Formula, Space group, Functional, Remark, Result
ScAuZn, "Cmcm, #63", r2SCAN meta-GGA, -, shear modulus 42 GPa; modulus of elasticity 111 GPa
Ca2Au2Pb, "P4/mbm, #127", r2SCAN meta-GGA, -, density 9.09 g/cm3; E_hull (compound itself excluded from the hull) -30 meV/atom; cohesive energy of the solid 3.53 eV per atom; density of states at the Fermi energy 0.37 per eV per atom
LiFePdF6, "P42nm, #102", r2SCAN meta-GGA, -, theoretical minimum direct band gap 1.84 eV
Cu6TaNbS8, "P-4m2, #115", HSE06 hybrid DFT, -, theoretical E_gap 2.73 eV
K2Cu2TeO6, "C2/m, #12", a test of r2SCAN's magnetic order (no splitting calculated), -, HSE06 mean altermagnetic band splitting 0.000 eV
RbFe(O2)(S2O6), "P2/m, #10", HSE06 hybrid DFT, -, atomic volume 15.2 Å3/atom
LiNiH2, "P4/mmm, #123", r2SCAN meta-GGA, -, density 3.95 g/cm3; cohesive energy of the solid 2.97 eV per atom; density of states at the Fermi energy 0.17 per eV per atom
KPrO2, "R-3m, #166", HSE06 hybrid DFT, 4f levels left out, theoretical E_gap 5.09 eV